crystal & case & theory & remark & reaction energy with each species adsorbed separately [eV] \\
\hline
the reaction O2* → 2 O* on Ru(0001) precovered with 1.3 (Cp) per nm² & 1.59 nm² cell & optB88-vdW//rev-vdW-DF2 & not checked against measurements; an adsorbed state may be short-lived; it may split as it lands & -3.69 \\